{"compound": "CaRuO4", "space_group": "I41/amd", "system": "Na-for-Ca substitution, substitution level 1/6", "method": "DFT (r2SCAN)", "substitution energy [eV]": 4.0}